We ran DFT (r2SCAN) on Sr3Ba2Si7 [P-62m] and found that its volume-normalised absorption cross-section of a small spherical particle in water over 400–700 nm is 11 μm²/μm³ and its volume-normalised absorption cross-section of a small spherical particle in water over 700–1350 nm is 6.2 μm²/μm³.